First-principles data

## La2P2Rh3RuSi2 (C2, no. 5)
MACE-MPA-0 (machine-learned potential) results
B0: 122 GPa

## HfN2Zn (Fdd2, no. 43)
HSE06+BSE results
optical reflectivity at a wavelength of 589 nm: 20.07 %
refractive index n (λ = 589 nm): 2.623

## C2V3 (Cmcm, no. 63), substitutional Ti on the vanadium site (4-fold site), substitution level 1/18
DFT-r2SCAN results
lattice parameter along the a axis: 2.922 Å
unit-cell parameter b: 9.384 Å
lattice parameter c: 7.138 Å
mean distance between the dopant and its 4 nearest neighbours: 2.049 Å
change in cell volume per atom: 0.912 %

## Ta2NbHfO8 (Pmmm)
DFT-r2SCAN results
calculated bandgap: 0.00 eV

## Cd4S3Se (P-4m2, no. 115), substitutional In on the Cd site (next to 2 S and 2 Se), substitution level 1/16
r2SCAN-L results
calculated largest eigenvalue gap in the neighborhood of the Fermi level: 1.027 eV
calculated E_LUMO − E_HOMO: 0.000 eV

## Mg6ZrO8 (Fm-3m), Se substituting for O (5-fold site), 1 in 32
DFT-HSE06 results
ΔE_sub: 4.70 eV

## Cu4GdYb (I-4m2, no. 119)
DFT-r2SCAN results
remark: 4f moments left out
electronic DOS in a window of about ±0.4 eV centered on the Fermi energy: 0.629 states/eV per atom
spin polarisation in the vicinity of the Fermi level: 3.55 %
largest local magnetic moment (spin contribution): 6.890 μB

## Zn3Zr (P63/mmc, no. 194), (0001) surface, thickness t = 8.6 Å
WC results
remark: doubtful: it includes the strain energy of another functional's geometry
surface formation energy: 1.60 J m-2

## At2FLa (R3m, no. 160)
rVV10 results
directionally averaged hole effective mass (harmonic mean): 0.508 m0
G_Hill: 13.48 GPa
E_VRH: 35.05 GPa
elastic stiffness coefficient c11: 71.19 GPa
elastic stiffness coefficient c12: 31.13 GPa

## BeCd4S5 (I-4), Se substituting for S (next to 4 Cd), 1 in 15
DFT-r2SCAN results
lattice parameter along the a axis: 8.956 Å
lattice parameter c: 5.709 Å
mean distance between the dopant and its 4 nearest neighbours: 2.622 Å
change in cell volume per atom: 0.835 %

## Hg3Se4Te2Zn3 (Cm, no. 8), neutral Zn self-interstitial, 36 atoms per supercell, pure elements as reference
DFT-HSE06 results
E_f: 0.70 eV

## Fe4NiPd4 (I4/mmm, no. 139)
DFT-PBEsol results
lowest zone-centre optic mode frequency (negative when imaginary): 103.9 cm-1

## Sr3Al2Hf3O12 (R3), neutral O vacancy (site 1 of 4), 40-atom cell
GW (G0W0 from HSE06) results
calculated E_LUMO − E_HOMO: 3.889 eV

## Ag3InMg2 (Cmmm, no. 65)
DFT (LDA) results
remark: doubtful: it includes the strain energy of another functional's geometry
ΔHf: -0.21 eV per atom

## BiPtSb (P213, no. 198), (001) surface, thickness t = 13.2 Å
DFT-PBEsol results
electronic DOS in a window of about ±0.2 eV centered on the Fermi energy: 0.326 states/eV per atom

## InGa3S4 (R3m), neutral In-on-S antisite (site 2 of 4), 32-atom cell, from the pure elements
DFT (LDA) results
remark: doubtful: it includes the strain energy of another functional's geometry
E_f: 2.86 eV